We ran r2SCAN+rVV10 on yttrium scandium phosphide (YScP2) (P4/mmm, #123) and found that its ΔE_mix vs. Fm-3m ScP and Fm-3m YP is 52.33 meV per atom.